Simulation summary

compound  case  functional  remark  result
CH₃CH₂OH* → CH₂CH₂OH* + H* on Ru(0001) with 0.6 p-cymene molecules per nm² preadsorbed  1.59 nm² cell, cymene: p-cymene  harmonic transition-state theory on r²SCAN+rVV10//rev-vdW-DF2  the same calculation in rev-vdW-DF2 missed its lab check on clean surfaces' barriers; any barrier to entering the layer is left out  log10 of the reaction probability per collision from the gas (300 °C, if the layer doesn't block it) -1.5
reaction Rh(C2H4)2(acac)* → Rh(C2H4)(acac)* + C2H4* on Rh(111) precovered with 10.2 Si per nm²  1.57 nm² cell, acac: acetylacetonate  harmonic transition-state theory on r²SCAN+rVV10//rev-vdW-DF2  the same calculation in rev-vdW-DF2 missed its lab check on clean surfaces' barriers; no saddle was found on the path; the slab's lower magnetic state isn't used; may be too fast, as any rise to the separated fragments isn't counted; further bonds break past the saddle  log10 of the reaction probability per collision from the gas (300 °C) 0.0
reaction AlH3(N(CH3)3)* → AlH2(N(CH3)3)* + H* on Ir(111) precovered with 1.9 hfac per nm²  1.61 nm² cell, hfac: hexafluoroacetylacetonate  harmonic transition-state theory on rev-vdW-DF2  this method missed its lab check on clean surfaces' barriers; may be too fast, as any rise to the separated fragments isn't counted  log10 of the reaction probability per collision from the gas (300 °C, if the layer doesn't block it) 0.0
reaction MoCp2Cl2* → MoCp2Cl* + Cl* on Mo(110) precovered with 11.4 H per nm²  in-plane cell area 1.75 nm²  harmonic transition-state theory on rev-vdW-DF2  this method missed its lab check on clean surfaces' barriers; any barrier to entering the layer is left out; may be too fast, as any rise to the separated fragments isn't counted  log10 of the reaction probability per collision from the gas (300 °C, if the layer doesn't block it) 0.0